First-principles data

## trigonal CsCuMgTe2 in P3m1, trigonal
r²SCAN+rVV10 results
mass density: 4.88 g/cm³
energy above the convex hull of competing phases: 87 meV per atom
cohesive energy per atom: 3.17 eV per atom

## rhombohedral SnF in R-3m, rhombohedral
vdW-DF-cx results
mass density: 5.68 g/cm³
energy above the convex hull of competing phases: 206 meV per atom
Fermi-level density of states: 0.08 per eV per atom

## orthorhombic ordered Ga0.5Al0.5ICl in Cmcm, orthorhombic
r²SCAN+D4 results
mass density: 3.28 g/cm³

## hexagonal BaSi3 in P63/mmc, hexagonal
r²SCAN+rVV10 results
mass density: 3.98 g/cm³
energy above the convex hull of competing phases: 96 meV per atom
cohesive energy per atom: 4.42 eV per atom
Fermi-level density of states: 0.38 per eV per atom

## orthorhombic ordered BaHf0.875Ti0.125O3 in Amm2, orthorhombic
r2SCAN meta-GGA results
mass density: 8.00 g/cm³
energy above the convex hull of competing phases: 1 meV per atom
cohesive energy per atom: 6.96 eV per atom

## hexagonal Os2B3 in P63/mmc, hexagonal
r2SCAN meta-GGA results
mass density: 14.35 g/cm³
cohesive energy per atom: 7.24 eV per atom
Fermi-level density of states: 0.16 per eV per atom
experiment: density 14.48 g/cm³ (hexagonal, theoretical density)

## Mg9Sc2O9N2 in I4/mmm
r2SCAN meta-GGA results
mass density: 3.70 g/cm³
cohesive energy per atom: 5.45 eV per atom

## tetragonal SrFeAsH in P4/nmm, tetragonal
r2SCAN meta-GGA results
mass density: 5.05 g/cm³
energy above the convex hull of competing phases: -6 meV per atom
cohesive energy per atom: 3.62 eV per atom

## Ba2Mo3Sb3 in P-6m2
r²SCAN+rVV10 results
mass density: 6.93 g/cm³
cohesive energy per atom: 4.46 eV per atom
Fermi-level density of states: 0.12 per eV per atom

## HfZr3 in Pm-3m
r²SCAN+rVV10 results
mass density: 8.21 g/cm³
cohesive energy per atom: 6.08 eV per atom
Fermi-level density of states: 1.391 per eV per atom

## orthorhombic Li2AuP in Cmcm, orthorhombic
r²SCAN+rVV10 results
mass density: 6.12 g/cm³
energy above the convex hull of competing phases: 10 meV per atom
cohesive energy per atom: 3.26 eV per atom
Fermi-level density of states: 0.02 per eV per atom

## orthorhombic Mn2AlB4 in Immm, orthorhombic
r2SCAN meta-GGA results
mass density: 5.09 g/cm³
energy above the convex hull of competing phases: 51 meV per atom
cohesive energy per atom: 5.23 eV per atom
Fermi-level density of states: 0.21 per eV per atom

## trigonal Sr2LaP2 in P-3m1, trigonal
r²SCAN+rVV10 results
mass density: 3.48 g/cm³
energy above the convex hull of competing phases: 63 meV per atom
cohesive energy per atom: 4.36 eV per atom
Fermi-level density of states: 0.25 per eV per atom

## Na2AuAs in Cmcm
r²SCAN+rVV10 results
mass density: 6.01 g/cm³
energy above the convex hull of competing phases: -80 meV per atom
cohesive energy per atom: 2.84 eV per atom

## Cs2SeS in Imm2
r²SCAN+rVV10 results
mass density: 3.53 g/cm³
cohesive energy per atom: 2.96 eV per atom

## Nb9S in P4/mmm, no spin
r2SCAN meta-GGA results
mass density: 8.27 g/cm³
cohesive energy per atom: 6.20 eV per atom
Fermi-level density of states: 1.061 per eV per atom